First-principles data

tetragonal ruthenium niobium oxide (RuNbO<sub>4</sub>) (space group P-42<sub>1</sub>m), (100) face, film thickness 7.2 Å | hybrid DFT (HSE06) | computed E<sub>g</sub>: 0.00 eV
intermetallic RhPd<sub>4</sub>Ni<sub>4</sub>, (100) thin film, ≈8-Å-thick layer with the outermost Ni substituted by Pt, indices in the ordered crystal's lattice basis | DFT (r2SCAN) | computed E<sub>g</sub>: 0.00 eV
4Hb-tantalum(IV) sulfide, 2D sheet, 2-layer | HSE06+D3(BJ) | computed E<sub>g</sub>: 0.00 eV
tetragonal intermetallic YScAg<sub>4</sub>(101) surface (space group P4/mmm), film thickness 10.0 Å | optB86b-vdW | computed E<sub>g</sub>: 0.00 eV
tetragonal Y<sub>4</sub>MnRe<sub>5</sub>Ni<sub>2</sub>Si<sub>8</sub> (space group I-42m) | hybrid DFT (HSE06) (remark: doubtful: the cell isn't fully relaxed) | computed E<sub>g</sub>: 0.00 eV
rhombohedral Li<sub>2</sub>YO<sub>6</sub>I (space group R-3) | hybrid DFT (HSE06) | computed E<sub>g</sub>: 5.10 eV
orthorhombic GeSbTe (space group Pnna) | HISS | computed E<sub>g</sub>: 1.35 eV
trigonal KGeO<sub>6</sub>I (space group P312) | hybrid DFT (HSE06) | computed E<sub>g</sub>: 4.79 eV